Calculated properties

MGGAC predicts that C6H4S4 (space group P-1) (at 0.5 GPa) has a calculated band gap of 2.1 eV.
HSE06 hybrid DFT predicts that Mg4Pt2GaGe (space group P-6m2) has a calculated band gap of 0.0 eV.
HSE06 hybrid DFT gives PbGe3Se6 (space group Pm) (+6.75% shear strain between [100] and [010]) a calculated band gap of 0.0 eV.
HSE06 hybrid DFT predicts that CoIrHf3Si4 (space group Cm) has a calculated band gap of 0.0 eV.